gallium(III) antimonide (GaSb) (space group Fm-3m)
functional: PET-OMat-S (machine-learned potential)
total energy per atom referenced to the zinc-blende (B3) structure: 213.2 meV/atom

aluminum monophosphide (AlP) (space group P4_2/mnm)
functional: DFT (PBEsol)
total energy per atom referenced to the zinc-blende (B3) structure: 70.68 meV/atom

magnesium selenide (MgSe) (space group R3m)
functional: PBEsol+D3
total energy per atom referenced to the zinc-blende (B3) structure: -3.14 meV/atom

alpha-beryllium monoxide
functional: r2SCAN0
remark: doubtful: it includes the strain energy of another functional's geometry
total energy per atom referenced to the zinc-blende (B3) structure: -8.24 meV/atom

rock salt beryllium telluride
functional: DFT (LDA)
remark: doubtful: it includes the strain energy of another functional's geometry
total energy per atom referenced to the zinc-blende (B3) structure: 463.8 meV/atom

2H-SiGe
functional: PET-MAD-S 1.6 (machine-learned potential)
total energy per atom referenced to the zinc-blende (B3) structure: 17.12 meV/atom

gallium monophosphide (GaP) (space group P6_3/mmc)
functional: hybrid DFT (HSE06)
remark: doubtful: it includes the strain energy of another functional's geometry
total energy per atom referenced to the zinc-blende (B3) structure: 542.4 meV/atom

wurtzite BAs (space group P63mc)
functional: DFT (PBEsol)
total energy per atom referenced to the zinc-blende (B3) structure: 8.11 meV/atom

NiAs-type beryllium selenide
functional: GFN1-xTB (tight binding)
total energy per atom referenced to the zinc-blende (B3) structure: 777.1 meV/atom

boron monophosphide (BP) (space group P6_3/mmc)
functional: HSE03
remark: doubtful: it includes the strain energy of another functional's geometry
total energy per atom referenced to the zinc-blende (B3) structure: 1340 meV/atom

wurtzite magnesium telluride
functional: DFT (PBEsol)
total energy per atom referenced to the zinc-blende (B3) structure: -1.42 meV/atom

gallium monoarsenide (GaAs) (space group P6_3/mmc)
functional: hybrid DFT (HSE06)
remark: doubtful: it includes the strain energy of another functional's geometry
total energy per atom referenced to the zinc-blende (B3) structure: 456.1 meV/atom

ZnTe (space group P6422)
functional: DFT (r2SCAN)
total energy per atom referenced to the zinc-blende (B3) structure: 163.0 meV/atom

NiAs-type aluminium arsenide (space group P6_3/mmc)
functional: RPA@r2SCAN
total energy per atom referenced to the zinc-blende (B3) structure: 314.9 meV/atom

wurtzite zinc monoselenide
functional: DFT (LDA)
total energy per atom referenced to the zinc-blende (B3) structure: 5.00 meV/atom

indium monophosphide (InP) (space group P-6m2)
functional: GFN1-xTB (tight binding)
total energy per atom referenced to the zinc-blende (B3) structure: 171.1 meV/atom